Calculated properties

crystal & symmetry & system & theory & remark & result \\
\hline
SrHgZnF$_6$ & P-31c, No. 163 & - & r2SCAN & - & main component V$_{zz}$ of the EFG tensor at Hg 11.9 ×10²¹ V/m²; Hg-site field-gradient asymmetry parameter 0.00 \\
Cs$_6$AlS$_4$ & P6$_3$mc, No. 186 & - & r2SCAN+rVV10 & - & cell volume per atom 37.0 A^3/atom \\
LaIrCuZn & R3m, No. 160 & - & r2SCAN & - & size of the Ir NMR quadrupolar coupling C$_Q$ 508 MHz; highest Ir NQR frequency 254 MHz \\
Rb8Br4Cl3 & C2/m & - & r2SCAN+rVV10 & - & formation energy -1.94 eV atom⁻¹ \\
LaAuGa$_5$ & P4/mmm, No. 123 & - & r2SCAN & - & main component V$_{zz}$ of the EFG tensor at Au -1.74 ×10²¹ V/m²; Au-site field-gradient asymmetry parameter 0.00 \\
Ca$_5$Zn$_2$Ga & I4/mcm, No. 140 & - & r2SCAN & - & main component V$_{zz}$ of the EFG tensor at Zn -2.28 ×10²¹ V/m²; Zn-site field-gradient asymmetry parameter 0.83; size of the Zn NMR quadrupolar coupling C$_Q$ 6.74 MHz; highest Zn NQR frequency 1.83 MHz \\
rutile GeO$_2$ & P4$_2$/mnm, No. 136 & interstitial Ge, growth conditions giving the lowest defect formation energy & r2SCAN with HSE06 band edges & further charges may be stable & formation energy ΔE$_f$ with the Fermi level at the center of the bandgap 2.53 eV \\
CaAuGa3 & I4mm & 197Au Mössbauer spectrum & r2SCAN & - & quadrupole splitting (QS) at the Au site -1.87 mm/s; main component V$_{zz}$ of the EFG tensor at Au -17.6 ×10²¹ V/m²; Au-site field-gradient asymmetry parameter 0.00 \\
MgSe/In$_{0.25}$Al$_{0.75}$P$_{0.5}$Sb$_{0.5}$, coherently strained to (110)-oriented InP & - & - & HSE06 + SOC & this method failed a lab check: barrier for electrons & CBO (In$_{0.25}$Al$_{0.75}$P$_{0.5}$Sb$_{0.5}$ relative to MgSe) -0.021 eV \\
film of tetragonal Ag$_2$BaGeS$_4$(110) on rhombohedral Ge$_4$As$_2$Te$_7$(0001) & - & - & r2SCAN+rVV10 with HSE06 band edges & this method missed its lab check & VBO (Ag$_2$BaGeS$_4$ relative to Ge$_4$As$_2$Te$_7$) -0.08 eV; CBO (Ag$_2$BaGeS$_4$ relative to Ge$_4$As$_2$Te$_7$) 1.43 eV \\
barium bismuth niobium oxide BaBiNbO6 & #163 & hole carriers & r2SCAN + SOC & The holes are so heavy that they may hop rather than move in bands, which the calculation assumes & max. power factor/τ (T = 900 K) 16 ×10¹⁰ W/(m K² s) \\
ScCoPt2 & P4/mmm & - & r2SCAN & - & main component V$_{zz}$ of the EFG tensor at Pt 23.5 ×10²¹ V/m²; Pt-site field-gradient asymmetry parameter 0.65 \\
MnRh$_4$Al$_3$ & Pmmm, No. 47 & - & r2SCAN + SOC & - & magnetic anisotropy constant K 0.073 MJ/m³; MAE 0.049 meV per magnetic atom; anisotropy field B$_a$ 0.37 T; magnetic hardness parameter 0.61; upper limit of the energy product 50 kJ/m³ \\
Ba$_3$ScTe$_5$ & P6$_3$/mcm, No. 193 & - & r2SCAN + SOC & The undoped crystal's own electrons and holes change the coefficient by 10 μV/K or more up to 10²⁰ per cm³ at 300 K, up to 10²¹ at 600 K and up to 10²¹ at 900 K, and the second set's often at heavier doping and lower temperature too. Those values, of which some even have their sign reversed, hang on the overlap, and on giving electrons and holes the same relaxation time. r2SCAN can close a real gap. HSE06 gives these bands no gap & intrinsic S$_{cc}$(300 K) -3 μV K⁻¹; intrinsic S$_{cc}$(900 K) 3 μV K⁻¹ \\
Ni$_2$IrGa$_3$ & P4/mmm, No. 123 & 193Ir Mössbauer parameters & r2SCAN & - & quadrupole splitting (QS) at the Ir site 0.72 mm/s; main component V$_{zz}$ of the EFG tensor at Ir 4.66 ×10²¹ V/m²; Ir-site field-gradient asymmetry parameter 0.00 \\
YZr$_2$Cu & P4mm, No. 99 & - & r2SCAN & - & mean atoms-in-molecules (AIM) charge on Zr 0.15 e \\
AuBS$_2$ & C2/c, No. 15 & - & r2SCAN+rVV10 & - & main component V$_{zz}$ of the EFG tensor at Au -43.7 ×10²¹ V/m²; Au-site field-gradient asymmetry parameter 0.07; size of the Au NMR quadrupolar coupling C$_Q$ 578 MHz; highest Au NQR frequency 289 MHz; main component V$_{zz}$ of the EFG tensor at B 0.198 ×10²¹ V/m²; B-site field-gradient asymmetry parameter 0.50 \\
chalcopyrite ZnSnP2 & I-42d & Gd on Zn's site, in the growth that favours it most & r2SCAN with HSE06 band edges & - & defect formation energy ΔH$_D$,q (q = +1, E$_F$ = E$_V$) 1.37 eV \\
YbMgNi$_4$ & F-43m, No. 216 & - & r2SCAN & - & plasma frequency 3.16 eV; RMS Fermi velocity 1.94 ×10⁵ m/s; ρλ 13.9 ×10⁻¹⁶ Ω m²; charge-current spin polarization P$_j$ 29 % \\
3R-CaSi$_2$ & - & - & HSE06 + SOC & - & S$_{undoped}$(300 K) -27 μV K⁻¹; S$_{undoped}$(600 K) -46 μV K⁻¹; S$_{undoped}$(900 K) -55 μV K⁻¹ \\
NaLi3U2S6 & C2/m & - & r2SCAN & - & ⟨V$_{Bader}$⟩(Na) 8.7 Å^3; ⟨V$_{Bader}$⟩(Li) 4.0 Å^3; ⟨V$_{Bader}$⟩(U) 19.5 Å^3; ⟨V$_{Bader}$⟩(S) 31.7 Å^3 \\
BiCuW$_2$O$_8$ & P-1, No. 2 & F-on-O substitution, Wyckoff position 2i (0.5, 0.73, 0.92), at the chemical potential limit that most favours the defect & r2SCAN with HSE06 band edges & further charges may be stable & defect formation energy ΔH$_D$,q (q = +1, E$_F$ = E$_V$) -0.14 eV \\
Ca$_3$TeSe$_2$ & P-3m1, No. 164 & - & HSE06 + SOC & - & intrinsic electrical conductivity in the a direction divided by the relaxation time at 900 K 2.7e-05 ×10¹⁸ per Ω m s; intrinsic electrical conductivity in the c direction divided by the relaxation time at 900 K 1.6e-05 ×10¹⁸ per Ω m s \\
Ba2Pt3AuIn4 & P-4m2 & - & r2SCAN & - & Ba-site field-gradient asymmetry parameter 0.22; main component V$_{zz}$ of the EFG tensor at Au 23.5 ×10²¹ V/m²; Au-site field-gradient asymmetry parameter 0.00 \\